Calculated properties

crystal	space group	system	method	remark	result
monoclinic SnPb₂MgSe₂S₂	No. 8	periodic 1/1 multilayer	MACE-MPA-0 (machine-learned potential)	-	bulk modulus 46 GPa
orthorhombic Cr₅Ge	No. 65	-	AM05	-	calculated band gap 0.0 eV
orthorhombic Ga₂InCuLa	No. 44	-	PET-MAD-S 1.6 (machine-learned potential)	-	bulk modulus 68 GPa
trigonal InPdAu₃	No. 156	-	optB86b-vdW	doubtful: it includes the strain energy of another functional's geometry	formation energy -0.1 eV per atom
monoclinic ordered CaRhSi₀.₅Ge₀.₅N	No. 11	periodic 2/2 multilayer	r²SCAN	-	volume 16 Å³ per atom
Ti2Ru3Sb2	R3m	-	MVS	-	mean electron effective mass 0.66 electron masses
BSe	-	ultrathin sheet, parallel-stacked bilayer, Se on top of B	HSE06+D3	-	calculated smallest direct gap 4.007 eV; binding energy of the two layers 0.215 J/m²
tetragonal Ni₂FeTa	No. 123	-	SCAN	-	density of states within about 0.4 eV of the Fermi level 0.571 states/eV per atom; spin polarisation near the Fermi level -74.66 %; largest spin moment on one atom 1.652 μB
Ti2MgZnGa2	P-3m1	2 + 2 superlattice	r²SCAN	-	formation energy -0.3 eV per atom
rhombohedral TbCsS₂	No. 166	-	B1WC	-	largest spin moment on one atom 5.876 μB
Na4SiGeO6	Cm	1 + 1 superlattice	LDA	-	hole mass (harmonic mean over directions) 3.402 m_e; shear modulus (Hill average) 32.18 GPa; Young's modulus (Hill average) 83.74 GPa; highest zone-centre vibration of the computed cell 1003 cm⁻¹; Poisson's ratio (Hill average) 0.301; longitudinal speed of sound in a polycrystal 6.010 km/s
hexagonal ordered AlAs₀.₅P₀.₅	No. 187	periodic 3/3 multilayer	r²SCAN	-	volume 17 Å³ per atom
tetragonal ZnMgSr₂N	No. 123	-	HSE12	-	density of states within about 0.4 eV of the Fermi level 0.542 states/eV per atom
tetragonal AlCdZnRh₄Ti	No. 123	periodic 1/1 multilayer	MS-B86bl	doubtful: it includes the strain energy of another functional's geometry	formation energy -0.7 eV per atom
tetragonal MnW₂Ti	No. 129	-	MACE-MPA-0 (machine-learned potential)	-	volume 15 Å³ per atom
BaSrAu2As2	P-3m1	1 + 1 superlattice	PBEsol	-	reflectance at 589 nm 49.54 %; refractive index at 589 nm 3.937; extinction coefficient at 589 nm 2.614; refractive index at 193 nm 1.551; extinction coefficient at 193 nm 1.670
SnPbSb2O4ICl	Cm	2 + 2 superlattice	HSE06	-	formation energy -1.1 eV per atom
ZrTiSi	P4/nmm	1 + 1 superlattice	HSE06	-	density of states within about 0.4 eV of the Fermi level 0.640 states/eV per atom; shear modulus (Hill average) 46.70 GPa; Young's modulus (Hill average) 124.2 GPa; elastic constant C11 141.0 GPa; elastic constant C12 110.8 GPa; elastic constant C13 79.93 GPa
orthorhombic YGe₃	No. 63	-	HSE06	-	calculated band gap 0.0 eV
orthorhombic AgYMgLi	No. 25	periodic 4/4 multilayer	PBEsol	-	density of states within about 0.4 eV of the Fermi level 0.780 states/eV per atom
hexagonal Ru₃Mo₂Nb	No. 187	-	PBEsol	-	formation energy 0.1 eV per atom
VSnO4	Cmmm	1 + 1 superlattice	TASK	-	largest spin moment on one atom 1.140 μB
monoclinic RbHTe	No. 11	-	r2SCAN+D3(BJ)-ATM	-	calculated band gap 2.9 eV
NiPt2Zn	P4/mmm	-	r²SCAN	doubtful: the cells may be in different spin or electronic states, so their differences needn't come from the stated change	density of states within about 0.4 eV of the Fermi level 0.889 states/eV per atom